DFT results

Formula & Space group & System & Theory & Calculated direct band gap [eV] \\
\hline
BaSrSi & F-43m & - & vdW-DF2 & 0.274 \\
Sb2Se5 & Fdd2 & - & DFT-HSE06 & 2.073 \\
Na2Li2SnO4 & C2/m & +3% axial strain along [100] at fixed cross-section & DFT-r2SCAN & 2.700 \\
AuNO2F6 & P2/m & pressure: 1.5 GPa & rVV10 & 1.770 \\